According to hybrid DFT (HSE06), neutral V_{O} (site 2 of 2) in BaZrO₃ [P4/mmm, #123] (+1.5% biaxial strain in the (001) plane, 30-atom supercell) has a computed largest energy gap near the Fermi level of 3.415 eV and a computed energy gap between occupied and unoccupied states of 0.891 eV. As measured, undoped BaZrO3 (cubic perovskite, Pm-3m) has a band gap of 5.3 eV.
At the PBE+D3 level, Ga4TeSe3 [P3m1] shows a computed largest energy gap near the Fermi level of 0.552 eV and a computed energy gap between occupied and unoccupied states of 0.552 eV.